Q: What does rSCAN give for Ge substituting for Sb (site 1 of 2) in Y4Sb2S3 (P-6m2) (25% Ge) (remark: doubtful)?
A: The total spin moment per cell is 0.185 μ_B and the highest spin magnetic moment among all atomic sites is 0.021 μ_B.

Task: estimate the PBEsol result for Al on the Cd site in a sheet of CdI2 (under +2.25% of biaxial strain in its plane, 14.3% Al) (remark: doubtful).
Answer: total spin moment per cell 1 μ_B

Q: What does r²SCAN give for Ag substituting for Zn (site 2 of 2) in Cd2HgZn2S5 (R3m) (1 in 8) (remark: doubtful)?
A: The total spin moment per cell is 0.476 μ_B and the highest spin magnetic moment among all atomic sites is 0.088 μ_B.

Q: What does HSE06 give for Ga on the Si site (next to 1 Si and 3 Sn) in ordered Si0.5Ge0.25Sn0.25 (No. 156) (1 in 18) (remark: doubtful)?
A: The total spin moment per cell is 2.995 μ_B.

Task: estimate the PBE result for Bi substituting for Ge in rutile GeO2 (P42/mnm) (1 in 8) (remark: doubtful).
Answer: total spin moment per cell 0.000 μ_B and highest spin magnetic moment among all atomic sites 0.000 μ_B

Q: What does PBEsol give for a neutral Ge vacancy (4-fold site) in Ge3Si3N8 (R-3m) (28-atom cell) (remark: doubtful)?
A: The total spin moment per cell is 0.274 μ_B and the highest spin magnetic moment among all atomic sites is 0.062 μ_B.

Q: What does PBEsol give for Al on the Pb site (site 3 of 5) in Pb5Zr3Ti2O15 (No. 8) (1 in 5)?
A: The total spin moment per cell is 1 μ_B and the highest spin magnetic moment among all atomic sites is 0.092 μ_B.

Q: What does PBE give for C on the N site (site 6 of 6) in GaAl5N6 (No. 8) (8.33% C) (remark: doubtful: the moment doesn't fit the electron count, so bands are partly filled on this k-mesh)?
A: The total spin moment per cell is 0.881 μ_B and the highest spin magnetic moment among all atomic sites is 0.255 μ_B.